Li2AuGa (space group F-43m), (110) surface, 4.4 Å film
functional: DFT (LDA)
mean density of states in a window of roughly ±0.2 eV centred on EF: 0.226 states/eV per atom